First-principles data

| compound | symmetry | case | functional | remark | result |
|---|---|---|---|---|---|
| (101)-oriented alpha-cristobalite SiO2 with 4.9 Q3 Si-OH surface sites per nm² | - | band of the bend of CH bonded to two C and Hf (mixed with the C-C stretch of CH bonded to two C and Hf; the highest in wavenumber of 6 such; 4 modes per cell) at the reacting site after the step O-H* + HfCp2Cl2 → O-Hf(C5H5)2Cl* + HCl, simulation cell of 1.6 nm² | r2SCAN+rVV10 | such values missed their lab check in r2SCAN+rVV10; the product may have lower forms | harmonic wavenumber (intensity-weighted mean) 1466 cm-1; harmonic wavenumber with D in place of H 1352 cm-1 |
| (0001) face of beta-Si3N4 carrying 6.0 NH2 sites and 6.0 NH sites per nm² | - | band of the scissor of NH2 bonded to Hf and Si (one mode per cell) at the reacting site after the step N-Hf(NH2)(NMe2)2* + NH3 → N-Hf(NH2)2(NMe2)* + HNMe2 (earlier: Hf(NMe2)4 binds at N-H and loses NMe2 as HNMe2, then NH3 replaces the grafted group's NMe2 with NH2, releasing HNMe2), simulation cell of 1.5 nm² | r2SCAN+rVV10 | such values missed their lab check in r2SCAN+rVV10; the product may have lower forms | harmonic wavenumber 1568 cm-1; harmonic wavenumber with D in place of H 1163 cm-1 |
| amorphous InGaZnO4 with 6.9 OH per nm² | - | band of the O-H stretch of hydrogen-bonded OH bonded to Ga and In (the higher in wavenumber of 2 such; one mode per cell) at the reacting site before the step O-H* + O-SiH2(NEt2)* → (O)2SiH2* + HNEt2 (earlier: SiH2(NEt2)2 binds at O-H and loses NEt2 as HNEt2), 1.2 nm² cell | rev-vdW-DF2 | such values missed their lab check in r2SCAN+rVV10; one small patch, and a learned potential made the glass | harmonic wavenumber 3257 cm-1 |
| β-Ga2O3 | C2/m | Li on Ga's site next to N on O's site, charge +1, at a 3-fold site of O and a 4-fold site of Ga, C1 symmetry, local vibrational mode: the only one, mainly a stretch of O-N | PBEsol at r2SCAN's lattice | its lab check passed, but had no case like this | harmonic wavenumber 1342 cm-1 |